DFT results

rev-vdW-DF2 gives the reaction dmap* → CH3N(CH3)CHCH(CH3)O* + H* on Ni/Si-terminated NiSi(111) (dmap: 1-dimethylamino-2-propoxide) (remark: this method missed its lab check) an activation barrier from the adsorbed reactant of 1.32 eV. DFT (r2SCAN) predicts that the Sc-doped (10-12)[1-210] symmetric tilt GB in hcp Ru (substituting for Ru 3.4 Å from the boundary plane, one solute atom per 0.69 nm²) (remark: this method missed its lab check) has a segregation energy from a substitutional site in bulk Ru (negative if bound) of -0.30 eV. transition-state theory on rev-vdW-DF2//r²SCAN+rVV10 gives the reaction HfCp(NMe2)3 → C11H22HfN3* + H* (by C-H scission; HfCp(NMe2)3 = (cyclopentadienyl)tris(dimethylamido)hafnium) at a full inhibitor layer of pivalic acid (bound by tBuCOOH → C5H9O2* + ½ H2; 3.4 per nm²) on bare Cu(111) (1.48 nm² cell, gas at 10 Pa) (remark: not checked against measurements; an unconfirmed saddle; the inhibitors move aside, over an unknown barrier; with estimated vibrations) a Arrhenius activation energy of the reaction from the adsorbed state (250 °C) of 1.65 eV, a log10 of the rate constant of the reaction from the adsorbed state in s⁻¹ (250 °C) of -3.1 and a log10 of the reaction probability per collision (250 °C) of -17.8. PBEsol ΔSCF on r²SCAN geometries predicts that an Al atom (bonded to 1 O at 1.88 Å, 1 N at 2.00 Å and 3 Ti at 2.81 to 2.98 Å; bonded to the added N; in the electrode's outer plane) at interstitial N (0.4 Å outside the electrode's outer plane) in a stack of monoclinic HfO2(001) slab confined between the (001) faces of two Ti3AlC electrodes (remark: atoms' shifts narrowly missed their lab check; one small model of the interface; the stack's own moments are left out; the frozen core made Al's shifts 12% off in test molecules) has a core-level Al 2p binding-energy shift (relative to the mean line inside the electrode without the defect) of 1.12 eV, an initial-state part of the Al 2p shift (relative to the mean line inside the electrode without the defect) of 0.93 eV and a final-state (screening) part of the Al 2p shift (relative to the mean line inside the electrode without the defect) of 0.19 eV. CCSD(T)//ωB97X-D3(BJ) gives the reaction of ZnCl2 with SiH4 to form Zn(SiH3)Cl and HCl in the gas phase (remark: not checked against measurements) a reaction enthalpy at 298 K of 89.8 kJ/mol. B2GP-PLYP-D3(BJ)//ωB97X-D3(BJ) predicts that the gas-phase dissociation WCl5(NCMe) → WCl5 + MeCN (NCMe: acetonitrile) (remark: not checked against measurements) has a bond dissociation energy at 0 K of 0.91 eV. optB86b-vdW on r²SCAN geometries gives vacancy-assisted Ag migration in RuAl in Pm-3m, no. 221 (on Al's site, paired with a vacancy of Al) (remark: the same calculation in r2SCAN missed its lab check; a structure wasn't relaxed in its final electronic state; a lower, disordered structure isn't counted; an upper bound; the vacancy wasn't relaxed in its final electronic state) an activation energy of diffusion at a fixed vacancy concentration of 2.90 eV. scalar-relativistic r²SCAN predicts that a neutral Li atom interacting with a neutral Re atom in vacuum (lowest electronic state found) has an energy of the next electron configuration found above the lowest (0.9 Å apart) of 0.93 eV, an energy of the next electron configuration found above the lowest (1 Å apart) of 0.94 eV, an energy of the next electron configuration found above the lowest (1.1 Å apart) of 0.86 eV, an energy of the next electron configuration found above the lowest (1.2 Å apart) of 0.89 eV, an energy of the next electron configuration found above the lowest (1.3 Å apart) of 0.76 eV and an energy of the next electron configuration found above the lowest (1.4 Å apart) of 0.35 eV.